Crystal; Space group; Theory; Result
AgAu3In8; P422; r2SCAN meta-GGA; "maximum phonon frequency at Γ (simulation cell) 151.8 cm⁻¹; energy relative to the composition-weighted average of AgIn2 and AuIn2 in their I4/mcm forms -4.923 meV/atom"
Cs2Fe2I5Br; Cm, no. 8; SevenNet-l3i5 (machine-learned potential); maximum phonon frequency at Γ (simulation cell) 241.8 cm⁻¹